| crystal | space group | case | method | electrons' deformation potential [eV] |
|---|---|---|---|---|
| RbNaSn2Sb2 | P3m1 | temperature: 600, bands: hse06, carriers: electrons, doping: 19 | strained cells' levels (r²SCAN, without spin-orbit coupling) | 1.6 |